Calculated properties

We ran hybrid DFT (HSE06) on Bi2CdO2F4 (space group I4mm) and found that its calculated Eg is 2.90 eV.
We ran r2SCAN+rVV10 on Pt2O2(SeO3) (space group P21/m) and found that its calculated Eg is 0.99 eV.